Relaxed structures from a DFT study of the aqueous cleavage of the Si-N bond of Si(NH2)3-NH2 (a cluster model of silicon nitride) by OH⁻; no further explicit waters

They can include metastable forms and fragments. Learned potentials proposed many of the starting structures.

The reactants' complex (9 H, 4 N, 1 O and 1 Si atoms, charge -1, singlet), relaxed in B3LYP-D4 in a continuum of water:
15
pbc="F F F"
N 0.086 1.677 -0.945
Si 0.274 0.015 -0.507
N 1.533 0.071 0.673
N -0.96 -0.897 0.26
N 0.476 -0.758 -2.039
O -1.65 -0.524 3.125
H 0.039 2.381 -0.211
H -0.544 1.922 -1.705
H 1.769 -0.768 1.197
H 2.368 0.624 0.493
H -1.77 -1.188 -0.283
H -1.217 -0.714 1.243
H 0.517 -1.774 -2.085
H 1.103 -0.348 -2.729
H -2.025 0.281 3.513

The products' complex (9 H, 4 N, 1 O and 1 Si atoms, charge -1, singlet), relaxed in B3LYP-D4 in a continuum of water:
15
pbc="F F F"
N -0.707 -0.865 2.307
Si -0.251 -0.467 0.669
N 1.34 0.232 0.913
N -1.511 0.669 0.225
N 0.749 0.028 -2.889
O -0.157 -1.604 -0.444
H -0.062 -1.437 2.85
H -1.658 -1.195 2.464
H 1.893 0.398 0.073
H 1.411 1.05 1.517
H 0.446 -0.515 -2.065
H -1.561 0.926 -0.76
H 0.058 0.77 -3.021
H 1.62 0.496 -2.627
H -1.608 1.514 0.788

An intermediate (9 H, 4 N, 1 O and 1 Si atoms, charge -1, singlet), relaxed in B3LYP-D4 in a continuum of water:
15
pbc="F F F"
N 0.149 0.882 1.511
Si 0.084 0.066 -0.069
N -1.019 -1.308 0.541
N -1.192 0.602 -1.182
N 1.344 -1.106 -0.491
O 1.204 1.373 -0.75
H 0.938 1.487 1.726
H -0.124 0.359 2.34
H -0.599 -1.841 1.306
H -1.909 -0.965 0.91
H -1.916 -0.067 -1.432
H -0.927 1.147 -1.998
H 1.048 -2.058 -0.693
H 0.84 2.253 -0.584
H 2.079 -0.824 -1.134
